| Crystal | Space group | System | Method | Calculated bandgap [eV] |
|---|---|---|---|---|
| Al2SSe2 | C2/m | - | DD-RSH-CAM | 2.08 |
| Ge5Si3 | R3m | -1.2% strain applied along the [11-20] axis | HSE | 0.95 |